First-principles data

DFT (PBEsol) run on Sb2Ga2NAs3 in P3m1 finished: density of states N(E) averaged over approximately EF ± 0.2 eV = 0.307 states/eV per atom
LAK run on B1 TaC, (111) plane strained biaxially by -2.4% finished: density of states N(E) averaged over approximately EF ± 0.2 eV = 0.283 states/eV per atom, average electron speed at the Fermi level = 10.54 10⁵ m/s, elastic strain energy = 28.84 meV atom⁻¹, mean biaxial stress (tension positive) = -17.31 GPa
PBEsol+SOC run on Li3YBi2 in P-3m1 finished: density of states N(E) averaged over approximately EF ± 0.2 eV = 0.139 states/eV per atom
WC run on Ba₅AgZn₄ in P4/mmm, #123 finished: density of states N(E) averaged over approximately EF ± 0.2 eV = 0.763 states/eV per atom
DFT (r2SCAN) run on Au₂AgSn in R3m, #160, with the lattice vectors of Au₂CuSn finished: density of states N(E) averaged over approximately EF ± 0.2 eV = 0.277 states/eV per atom, average electron speed at the Fermi level = 11.53 10⁵ m/s
DFT (PBEsol) run on Pt₅Ag₃ in Amm2, #38 finished: density of states N(E) averaged over approximately EF ± 0.2 eV = 0.797 states/eV per atom
hybrid DFT (HSE06) run on CuFeBi in P4/nmm, #129, +0.8% [001] uniaxial strain finished: density of states N(E) averaged over approximately EF ± 0.2 eV = 0.259 states/eV per atom, spin polarisation of the electronic states near the Fermi level = 2.99 %, largest local magnetic moment (spin contribution) = 3.095 μ_B
DFT (r2SCAN) run on Ti₂InGe in P4/mmm, #123 finished: density of states N(E) averaged over approximately EF ± 0.2 eV = 0.463 states/eV per atom, average electron speed at the Fermi level = 4.077 10⁵ m/s
mBEEF run on Sc3SiS2 in Immm, +1% biaxial strain in the (001) plane, other dimensions held finished: density of states N(E) averaged over approximately EF ± 0.2 eV = 0.297 states/eV per atom
hybrid DFT (HSE06) run on NbSnS₂Se₂ in P3̄m1, #164 finished: density of states N(E) averaged over approximately EF ± 0.2 eV = 0.325 states/eV per atom
BEEF-vdW run on 1T-SiTe₂, -1.5% [112̄0] uniaxial strain finished: density of states N(E) averaged over approximately EF ± 0.2 eV = 0.462 states/eV per atom, average electron speed at the Fermi level = 5.177 10⁵ m/s, elastic strain energy = 0.823 meV atom⁻¹, σ (uniaxial, tension positive) = -0.691 GPa
SCAN run on Au₂AgSb in P4/mmm, #123 finished: density of states N(E) averaged over approximately EF ± 0.2 eV = 0.386 states/eV per atom